{"compound": "CdSe3I2", "space_group": "P-1, #2", "system": "(100) face", "method": "DFT-r2SCAN", "ionization energy [eV]": 6.16}
{"compound": "NiTeO3", "space_group": "Pnma", "system": "(001) surface", "method": "r²SCAN+U", "ionization energy [eV]": 5.94}
{"compound": "Ta12MoO33", "space_group": "C2, #5", "system": "(10-1) face", "method": "DFT-r2SCAN", "ionization energy [eV]": 5.57}
{"compound": "mullite-type Bi2Fe4O9", "system": "(100) face", "method": "DFT-r2SCAN", "ionization energy [eV]": 4.13}
{"compound": "ZnBe2S3", "space_group": "Cc, #9", "system": "(010) face", "method": "DFT-r2SCAN", "ionization energy [eV]": 6.51}
{"compound": "Ba2O(O2)", "space_group": "Pbcn, #60", "system": "(001) face", "method": "DFT-r2SCAN", "ionization energy [eV]": 2.64}
{"compound": "fergusonite yttrium orthoniobate", "space_group": "C2/c, #15", "system": "(010) face", "method": "DFT (LDA)", "ionization energy [eV]": 7.78}
{"compound": "Mg2Sn3Se5S3", "space_group": "P213", "system": "(100) surface", "method": "r²SCAN+rVV10", "ionization energy [eV]": 6.00}
{"compound": "LiBi3O8", "space_group": "Cmmm, #65", "system": "(010) face", "method": "r²SCAN+rVV10", "ionization energy [eV]": 7.87}
{"compound": "SnGe9Si6", "space_group": "F-43m, #216", "system": "(100) face", "method": "DFT-r2SCAN", "ionization energy [eV]": 4.83}
{"compound": "hexacelsian (barium aluminum silicate)", "space_group": "P-3, #147", "system": "(0001) face", "method": "DFT-r2SCAN", "ionization energy [eV]": 5.01}
{"compound": "KAg2SbS4", "space_group": "I-42m", "system": "(001) surface", "method": "r²SCAN+rVV10", "ionization energy [eV]": 5.39}
{"compound": "PdIn14Ge6S28", "space_group": "P-1, #2", "system": "(001) face", "method": "DFT-r2SCAN", "ionization energy [eV]": 5.51}
{"compound": "Ba4Nb2O9", "space_group": "P2/c, #13", "system": "(010) face", "method": "DFT-r2SCAN", "ionization energy [eV]": 3.53}
{"compound": "Cu2HgGeTe2Se2", "space_group": "C2, #5", "system": "(100) face", "method": "r²SCAN+rVV10", "ionization energy [eV]": 4.86}
{"compound": "Pb3In2Te3I2", "space_group": "Cmcm, #63", "system": "(010) face", "method": "DFT-r2SCAN", "ionization energy [eV]": 4.01}